DFT results

1. single W adatom at a close-packed step on vicinal Mo(110): transition-state theory on RPBE with r2SCAN+rVV10's prefactor (remark: the same calculation in r2SCAN+rVV10 missed its lab check on barriers) k_hop,down per path (T = 25 °C) 2.9e-17 s⁻¹, k_hop,down per path (T = 100 °C) 1.8e-11 s⁻¹, k_hop,down per path (T = 250 °C) 7.3e-05 s⁻¹, k_hop,down per path (T = 400 °C) 0.34 s⁻¹
2. single W adatom at a close-packed step on vicinal Cu(100): transition-state theory on r2SCAN+rVV10 (remark: this method missed its lab check on barriers; the adatom is metastable, as it's lower once it enters or rearranges the surface; functionals disagree on its spin) k_hop,down per path (T = 25 °C) 2.6e-07 s⁻¹, k_hop,down per path (T = 100 °C) 0.0018 s⁻¹, k_hop,down per path (T = 250 °C) 43 s⁻¹, k_hop,down per path (T = 400 °C) 11000 s⁻¹
3. single Rh adatom at an A-type step on Rh(111) with W in every other edge site: transition-state theory on r2SCAN+rVV10 with PBEsol's prefactor (remark: this method missed its lab check on barriers; the slab's magnetism may be an artefact; the added element's arrangement is assumed) k_hop,down per path (T = 25 °C) 310000 s⁻¹, k_hop,down per path (T = 100 °C) 7.6e+06 s⁻¹, k_hop,down per path (T = 250 °C) 2.9e+08 s⁻¹, k_hop,down per path (T = 400 °C) 2.2e+09 s⁻¹
4. single Rh adatom at a close-packed step on vicinal W(110): transition-state theory on r2SCAN+rVV10 (remark: this method missed its lab check on barriers; the slab's magnetism may be an artefact) k_hop,down per path (T = 25 °C) 9.5e-10 s⁻¹, k_hop,down per path (T = 100 °C) 1.8e-05 s⁻¹, k_hop,down per path (T = 250 °C) 1.3 s⁻¹, k_hop,down per path (T = 400 °C) 640 s⁻¹
5. Ru monomer at a triangular-microfacet B step of Ru(0001) with every third edge atom replaced by Co: transition-state theory on PBEsol (remark: the same calculation in r2SCAN+rVV10 missed its lab check on barriers; functionals disagree on its spin; the added element's arrangement is assumed) k_hop,down per path (T = 25 °C) 3.2 s⁻¹, k_hop,down per path (T = 100 °C) 780 s⁻¹, k_hop,down per path (T = 250 °C) 410000 s⁻¹, k_hop,down per path (T = 400 °C) 1.3e+07 s⁻¹
6. a single Co adatom at an A step (with a square microfacet) of Al(111): transition-state theory on r2SCAN+rVV10 (remark: this method missed its lab check on barriers; the adatom is metastable, as it's lower once it enters or rearranges the surface) k_hop,down per path (T = 25 °C) 400 s⁻¹, k_hop,down per path (T = 100 °C) 39000 s⁻¹, k_hop,down per path (T = 250 °C) 7.3e+06 s⁻¹, k_hop,down per path (T = 400 °C) 1.3e+08 s⁻¹
7. lone Ru adatom at a square-microfaceted A step on Pt(111): transition-state theory on RPBE with PBEsol's prefactor (remark: the same calculation in r2SCAN+rVV10 missed its lab check on barriers; the adatom is metastable, as it's lower once it enters or rearranges the surface) k_hop,down per path (T = 25 °C) 11000 s⁻¹, k_hop,down per path (T = 100 °C) 520000 s⁻¹, k_hop,down per path (T = 250 °C) 4.4e+07 s⁻¹, k_hop,down per path (T = 400 °C) 5.2e+08 s⁻¹
8. single Ir adatom at an A-type step on Ir(111) with Ag in every other edge site: transition-state theory on RPBE with r2SCAN+rVV10's prefactor (remark: the same calculation in r2SCAN+rVV10 missed its lab check on barriers; the adatom is metastable, as it's lower once it enters or rearranges the surface; the added element's arrangement is assumed) k_hop,down per path (T = 25 °C) 4.4e-10 s⁻¹, k_hop,down per path (T = 100 °C) 1e-05 s⁻¹, k_hop,down per path (T = 250 °C) 1.0 s⁻¹, k_hop,down per path (T = 400 °C) 610 s⁻¹
9. single Cu adatom at a close-packed step on vicinal Ag(100): transition-state theory on r2SCAN+rVV10 (remark: this method missed its lab check on barriers) k_hop,down per path (T = 25 °C) 0.0072 s⁻¹, k_hop,down per path (T = 100 °C) 6.5 s⁻¹, k_hop,down per path (T = 250 °C) 15000 s⁻¹, k_hop,down per path (T = 400 °C) 1.1e+06 s⁻¹
10. individual Ag adatom at the Co(0001) B-step with triangular microfacets: transition-state theory on RPBE (remark: the same calculation in r2SCAN+rVV10 missed its lab check on barriers) k_hop,down per path (T = 25 °C) 240000 s⁻¹, k_hop,down per path (T = 100 °C) 5.1e+06 s⁻¹, k_hop,down per path (T = 250 °C) 1.6e+08 s⁻¹, k_hop,down per path (T = 400 °C) 1.1e+09 s⁻¹